Calculated properties

We ran RPBE at r2SCAN's lattice on a Hᵢ-Oᵢ pair in α-quartz silica in #154 (charge +1, C1 symmetry, local vibrational mode: the 3rd highest of 3, mainly a stretch of O-O, in a phonon gap) (remark: its lab check passed, but had no case like this; may lie within the host's longitudinal optical band) and found that its harmonic wavenumber is 868 cm-1.
When the band of the rock of CH3 bonded to N (mixed with the rock of CH3 bonded to C; the lower in wavenumber of 2 such; 7 modes per cell) at the reacting site after the step Hf(NEtMe)4 → Hf(NEtMe)3* + NEtMe* on clean p(2×2)-reconstructed Si(100) surface with asymmetric dimers (1.2 nm² surface cell) is calculated with rev-vdW-DF2 (remark: the product may have lower forms), the harmonic wavenumber (intensity-weighted mean) is 1096 cm-1.